Calculated properties

monoclinic BaO<sub>4</sub> (C2/c, no. 15)
functional: hybrid DFT (HSE06)
calculated band gap: 0.00 eV

triclinic ordered NbAs<sub>0.5</sub>P<sub>0.5</sub> (P1, no. 1), point defect P<sub>Nb</sub><sup>0</sup> (site 1 of 4), 24-atom simulation cell
functional: hybrid DFT (HSE06)
remark: doubtful
M<sub>tot</sub> per cell: 0.500 Bohr magnetons
maximum site-projected spin moment: 0.271 Bohr magnetons